First-principles data

| compound | system | method | remark | mean length of the N-Si bonds to the surface [Å] | mean Bader charge of a molecule's largest adsorbed fragment [e] | change in the cell's dipole moment from the uninhibited surface (positive if its positive end points outward) [e Å] |
|---|---|---|---|---|---|---|
| H/Si(100)-(2×1) at one H per dimer atom | inhibitor layer of aniline (bound by aniline → C6H6N* + H*, opening a bond of the surface), 1.18 nm² cell, 0.8 molecules per nm² | r2SCAN+rVV10 | this layer may not form | 1.74 | -0.79 | 0.04 |